Computed values

With r2SCAN, we obtain for D019 MoRh3 (P63/mmc) a Mo phonon band center of 183 cm^-1 and a Rh phonon band center of 180 cm^-1.
With r²SCAN+U, we obtain for strontium niobium molybdenum oxide (Sr$_2$NbMoO$_6$) (C2/m) a magnetic moment per atom of 0.00 μB/atom.